Na$_3$C$_2$O$_6$ in Pnnm, No. 58 | r²SCAN | electric field gradient V$_{zz}$ at C 3.18 ×10²¹ V/m² | C-site field-gradient asymmetry parameter 0.03
Al$_6$Cu$_4$Ca in P$\bar{6}$m2, No. 187 | r²SCAN (remark: metallic, and in good metals electrons carry most of the heat) | B/G 1.96 | longitudinal acoustic velocity 6.15 km s⁻¹ | transverse speed of sound 3.39 km s⁻¹ | average speed of sound 3.77 km s⁻¹ | T$_{Debye}$ 450 K | minimum lattice thermal conductivity κ$_{min}$ 1.2 W/(m K)
Y2NiCoO6 in R-3 | r2SCAN+U | average Bader volume per Y atom 12.2 Å³ | average Bader volume per Ni atom 7.9 Å³ | average Bader volume per Co atom 6.5 Å³ | average Bader volume per O atom 11.2 Å³
Na4Zr2Si3O12 in R-3c | r²SCAN | m$_e$* (∥ ab) 0.57 mₑ | c-axis electron effective mass 0.64 mₑ
Ir$_2$Sc$_3$Y in Pmc2$_1$, No. 26 | r²SCAN | formation energy -0.83 eV/atom
Ti2PdCu in I4/mmm | r²SCAN | formation energy -0.30 eV/atom
GaBa$_2$Si in Amm2, No. 38 | r²SCAN | average Bader volume per Ba atom 32.4 Å³ | average Bader volume per Ga atom 33.2 Å³ | average Bader volume per Si atom 36.8 Å³
SrCaFeP$_2$O$_8$ in P$\bar{1}$, No. 2 | r2SCAN+U | largest sphere-integrated spin magnetisation 3.38 μ_B
RuFeHfSc in F$\bar{4}$3m, No. 216 | r²SCAN | average Bader charge of Sc 1.47 e | average Bader charge of Hf 1.33 e | average Bader charge of Fe -0.96 e | average Bader charge of Ru -1.84 e
Ba2Ag3ZnGa4 in P-4m2 | r²SCAN | interband part of Im ε(ω) at a photon energy of 3 eV 6.0 | interband part of Im ε(ω) at a photon energy of 5 eV 4.8
β-CaB$_2$H$_8$ in P4$_2$/m, No. 84 | r²SCAN | m$_e$* (∥ ab) 1.0 mₑ | c-axis electron effective mass 1.2 mₑ
Cu$_4$SrSbP$_2$ in P4/mmm, No. 123 | r²SCAN | width of the hyperbolic region 0.00 eV | mean imaginary part of the interband dielectric function from 800 to 2500 nm 28